Calculated properties

Calculations on CuW3Te2I3 (space group P-1) (NSP calculation) with r²SCAN+rVV10 yield a ΔEf of -0.05 eV per atom.
Calculations on K2NiF4-type rubidium tetrafluorozincate (space group I4/mmm) with HSEsol yield a volume per atom of 16.3 A^3/atom.
With r2SCAN, we obtain for CsLaHfO4 (space group P4/nmm) a ΔEf of -3.31 eV per atom.
With r2SCAN, we obtain for PaAl3 (space group R-3m) a mass density of 6.64 g/cm3, an E_compound − E_competing phases of 6 meV atom⁻¹, a cohesive energy Ec of 4.56 eV per atom and a N(EF) of 1.05 per eV per atom.
Calculations on ScTi2NbZn2 (space group P4/mmm) with PBE yield a mass density of 5.78 g/cm3, an E_compound − E_competing phases of 22 meV atom⁻¹, a cohesive energy Ec of 4.17 eV per atom and a N(EF) of 1.29 per eV per atom.
With r2SCAN, we obtain for LaRhGe3 (space group I4mm) a ΔEf of -0.80 eV per atom.
Calculations on K2Zn3Nb2S9 (space group P1) with r2SCAN yield a net magnetization of 0.00 Bohr magnetons per atom.
Calculations on CaAl2Si2-type BaMg2As2 with PBE yield a ΔEf of -0.96 eV per atom.